Calculated properties

MgAg2SnTe4 (I-4); r²SCAN; a-axis lattice constant: 6.494 angstrom; cell length c: 12.76 angstrom; density: 5.364 g cm⁻³; nearest-neighbor distance averaged over all atoms: 2.790 angstrom
CdZn3Se3Te (Pmm2); HSE; a-axis lattice constant: 4.183 angstrom; b lattice parameter: 4.184 angstrom; cell length c: 11.88 angstrom; density: 5.377 g cm⁻³; nearest-neighbor distance averaged over all atoms: 2.531 angstrom
Ti4AuAg (P4/mmm); r²SCAN; a-axis lattice constant: 2.976 angstrom; cell length c: 11.54 angstrom; density: 8.065 g cm⁻³; nearest-neighbor distance averaged over all atoms: 2.827 angstrom
MgHgO2 (R-3m), uniaxial [0001] strain of +1.2%; r²SCAN; a-axis lattice constant: 3.186 angstrom; cell length c: 18.34 angstrom; density: 7.937 g cm⁻³; nearest-neighbor distance averaged over all atoms: 2.035 angstrom; maximum first-shell bond length around oxygen: 2.118 angstrom; average transverse strain: -0.303 %
Cd4HgSeTe4 (I-4); HSE; a-axis lattice constant: 10.24 angstrom; cell length c: 6.480 angstrom; density: 6.058 g cm⁻³; nearest-neighbor distance averaged over all atoms: 2.757 angstrom
Zr3SSe5 (P3m1), +2% (0001) biaxial strain; r2SCAN+D3(BJ); a-axis lattice constant: 3.844 angstrom; cell length c: 18.18 angstrom; density: 5.002 g cm⁻³; nearest-neighbor distance averaged over all atoms: 2.677 angstrom; shortest center-to-vertex distance in the Zr coordination polyhedron: 2.586 angstrom; maximum first-shell bond length around zirconium: 2.717 angstrom
CO2 (P42/mnm), at 4 GPa; HSE06+D3; a-axis lattice constant: 3.975 angstrom; cell length c: 4.489 angstrom; density: 2.061 g cm⁻³; nearest-neighbor distance averaged over all atoms: 1.160 angstrom; shortest center-to-vertex distance in the O coordination polyhedron: 1.160 angstrom; maximum first-shell bond length around oxygen: 1.160 angstrom; vs experiment: CO2 (solid, Pa-3) at ambient pressure: density = 1.53 g/cm³
BaPb3S4 (Cmmm), uniaxial [010] strain of +1.6%; r²SCAN; a-axis lattice constant: 8.598 angstrom; b lattice parameter: 12.37 angstrom; cell length c: 4.302 angstrom; density: 6.442 g cm⁻³; nearest-neighbor distance averaged over all atoms: 3.027 angstrom; shortest center-to-vertex distance in the Pb coordination polyhedron: 2.987 angstrom
In2AlBAs4 (Amm2), at 2 GPa; r²SCAN; a-axis lattice constant: 3.949 angstrom; b lattice parameter: 7.910 angstrom; cell length c: 11.47 angstrom; density: 5.255 g cm⁻³; nearest-neighbor distance averaged over all atoms: 2.313 angstrom; shortest center-to-vertex distance in the B coordination polyhedron: 2.133 angstrom
Ge3Si7 (R3m); GGA-PBEsol; a-axis lattice constant: 3.888 angstrom; cell length c: 47.58 angstrom; density: 3.314 g cm⁻³; nearest-neighbor distance averaged over all atoms: 2.363 angstrom
C3ClN (P2_1/m); HSE06+D3; a-axis lattice constant: 5.077 angstrom; b lattice parameter: 6.262 angstrom; cell length c: 5.992 angstrom; density: 1.498 g cm⁻³; nearest-neighbor distance averaged over all atoms: 1.266 angstrom; ∠(a, c) of the conventional cell: 95.88 deg
GeSi4 (Imm2); r²SCAN; a-axis lattice constant: 3.879 angstrom; b lattice parameter: 19.39 angstrom; cell length c: 5.482 angstrom; density: 2.981 g cm⁻³; nearest-neighbor distance averaged over all atoms: 2.364 angstrom